Calculated properties

LaPd2Ga [Pnma] by r2SCAN meta-GGA → magnetic moment per atom 0.0 μB per atom
Ba2Cu2ThSe5 [C2/m] by r2SCAN+rVV10 → magnetic moment per atom 0.0 μB per atom
Heusler Ni₂MnSn [Fm-3m, No. 225] by r2SCAN meta-GGA → magnetic moment per atom 1.1 μB per atom [experiment: saturation moment per atom = 1.01 μB (Heusler, 10 K)]
tetragonal Sc₃Mg₂Pd₃ [P4/mmm, No. 123] by r2SCAN meta-GGA → magnetic moment per atom 0.0 μB per atom
Sm2NiAs2 [P63/mmc] by r2SCAN meta-GGA (remark: 4f moments left out) → magnetic moment per atom 0.0 μB per atom
TcCo2Ga4 [P4/mmm] by r2SCAN meta-GGA (remark: the magnetic order is undecided) → magnetic moment per atom 0.0 μB per atom
CaCu5-type SrCu₅ by r2SCAN meta-GGA → magnetic moment per atom 0.0 μB per atom
Ni2In-type MnNiGe by r2SCAN meta-GGA → magnetic moment per atom 0.0 μB per atom
rhombohedral Mn₆Co₆Ga₃Ge [R-3m, No. 166] by r2SCAN meta-GGA (remark: the magnetic order is undecided) → magnetic moment per atom 0.7 μB per atom
cubic Er₂Pt₂O₇ [Fd-3m, No. 227] by r2SCAN meta-GGA (remark: 4f moments left out) → magnetic moment per atom 0.0 μB per atom
tetragonal Y₂BC₂ [I4/mmm, No. 139] by r2SCAN meta-GGA → magnetic moment per atom 0.0 μB per atom
TlSnSe3 [P-1] by r2SCAN+rVV10 → magnetic moment per atom 0.0 μB per atom
monoclinic In₂Zr₃Te₆ [C2/m, No. 12] by r2SCAN meta-GGA → magnetic moment per atom 0.0 μB per atom
Cu2Ge3O8 [C2/m] by r2SCAN+U → magnetic moment per atom 0.0 μB per atom
LuPtIn [P-62m] by r2SCAN meta-GGA → magnetic moment per atom 0.0 μB per atom
2H-CuAlO₂ [P6₃/mmc, No. 194] by HSE06 hybrid DFT → magnetic moment per atom 0.0 μB per atom
cubic ordered AlSb₀.₁₂₅As₀.₈₇₅ [F-43m, No. 216] by r2SCANh → magnetic moment per atom 0.0 μB per atom
rhombohedral V₈Ru [R-3, No. 148] by r2SCAN meta-GGA (remark: the magnetic order is undecided) → magnetic moment per atom 0.1 μB per atom
tetragonal AgCu₂AsTe₄ [I-4, No. 82] by r2SCAN meta-GGA → magnetic moment per atom 0.0 μB per atom
Na5AlO4 [Pbca] by r2SCAN0 → magnetic moment per atom 0.0 μB per atom
monoclinic ordered TiGe₀.₂₅Si₀.₇₅ [P2₁/m, No. 11] by r2SCAN meta-GGA → magnetic moment per atom 0.0 μB per atom
cubic TaNb₁₂In₃ [Fm-3, No. 202] by r2SCAN meta-GGA → magnetic moment per atom 0.0 μB per atom
monoclinic Ba₁₁Mg₈Bi₁₄ [C2/m, No. 12] by r2SCAN meta-GGA → magnetic moment per atom 0.0 μB per atom
monoclinic Ca₂Al₃Ge [Cm, No. 8] by r2SCAN meta-GGA → magnetic moment per atom 0.0 μB per atom
tetragonal Ti₄CO [I4₁md, No. 109] by r2SCAN meta-GGA → magnetic moment per atom 0.0 μB per atom
orthorhombic BiCd₂O₂(AsO₄) [Cmc2₁, No. 36] by r2SCAN meta-GGA → magnetic moment per atom 0.0 μB per atom
rhombohedral K₄ZnAs₂ [R-3m, No. 166] by HSE06+D3 → magnetic moment per atom 0.0 μB per atom
orthorhombic Mn₂CoPb₃ [Cmmm, No. 65] by r2SCAN meta-GGA → magnetic moment per atom 1.5 μB per atom
rhombohedral CaIn₅O₈ [R-3m, No. 166] by r2SCAN meta-GGA → magnetic moment per atom 0.0 μB per atom
tetragonal NaZn₂GaTe₄ [I-42m, No. 121] by r2SCANh → magnetic moment per atom 0.0 μB per atom
triclinic Sr₁₈Ni₁₃O₄₂ [P1, No. 1] by r2SCAN+U (remark: the magnetic order is undecided) → magnetic moment per atom 0.1 μB per atom
NbIr [Pmma] by r2SCAN meta-GGA → magnetic moment per atom 0.0 μB per atom